K3Tl2InO6 [C2/m] / r²SCAN / volume: 15.3 Å³/atom
tetragonal perovskite barium metatitanate, (110) plane strained biaxially by -2.4%, remaining dimensions unchanged / LDA / theoretical smallest direct gap: 2.040 eV; vs lab value: unstrained BaTiO3 (tetragonal, P4mm): smallest direct gap 3.13 eV (single crystal, 298 K, from k^2 extrapolation, optical absorption edge)
Au2HgSiS3Se [Cm] / PBEsol+D3 / energy of formation: -0.24 eV/atom
Sr2Ag [Pnnm], pressure: 1 GPa / OFR2 / density of states within about 0.2 eV of the Fermi level: 0.722 states/eV per atom
KLiAl2Si2 [P4mm] / mBEEF / density of states within about 0.2 eV of the Fermi level: 0.095 states/eV per atom
CaAu2P [Cm] / r²SCAN / density of states within about 0.2 eV of the Fermi level: 0.415 states/eV per atom / mean Fermi velocity: 4.517 10⁵ m/s / Drude plasma energy (mean over directions): 3.492 eV / resistivity times mean free path, ρλ (mean over directions): 20.69 10⁻¹⁶ Ω m²
RuCuAl [Fmmm] / PBEsol / density of states within about 0.2 eV of the Fermi level: 0.575 states/eV per atom / shear modulus (Hill average): 48.59 GPa / Young's modulus (Hill average): 134.3 GPa / Drude plasma energy (mean over directions): 3.303 eV / resistivity times mean free path, ρλ (mean over directions): 15.60 10⁻¹⁶ Ω m² / Poisson's ratio (Hill average): 0.382
In3GaPSb3 [Amm2] / PBEsol / volume: 30.7 Å³/atom
Zr5Ga [P4/mmm] / r²SCAN / density of states within about 0.2 eV of the Fermi level: 1.128 states/eV per atom
MgSc3Fe2 [P4/mmm] / PBEsol / highest zone-centre vibration of the computed cell: 299.6 cm⁻¹
Mg2Si2P3As [C2] / PBEsol (remark: doubtful) / mean electronic relative permittivity: 9.217 / long-wavelength refractive index (mean over directions): 3.036
rock-salt MgSe [Fm-3m], -1% uniaxial strain along [111] / PBEsol+D3 / energy relative to the unstrained cell: 0.751 meV/atom / uniaxial stress, positive in tension: -1.114 GPa
Ca2SnF8 [C2/m] / r2SCAN+D3(BJ) / theoretical band gap: 5.71 eV
Zn4NiAu [P4/mmm] / PBEsol / density of states within about 0.2 eV of the Fermi level: 0.299 states/eV per atom / elastic constant C11: 133.2 GPa / elastic constant C12: 145.9 GPa / elastic constant C13: 118.9 GPa / elastic constant C33: 167.9 GPa / elastic constant C44: 71.45 GPa
BiSbAs2 [R3m] / rVV10 / bulk modulus: 32 GPa
InGaBP3 [P3m1], -1% (0001) biaxial strain / WC / theoretical band gap: 0.25 eV